Simulation summary

We ran r2SCAN + SOC on C₂₄H₃₀Cl₂N₆Pd (P1̄) and found that its valence-band spin-splitting energy is 0.00 meV, its VB spin-splitting coefficient α is 0.00 eV Å, its spin splitting ΔCB is 0.00 meV and its conduction band spin splitting parameter αc is 0.00 eV Å.

When NbAsO₄ (Pna2₁) is calculated with r2SCAN + SOC, the valence-band spin-splitting energy is 0.00 meV and the spin splitting ΔCB is 61 meV.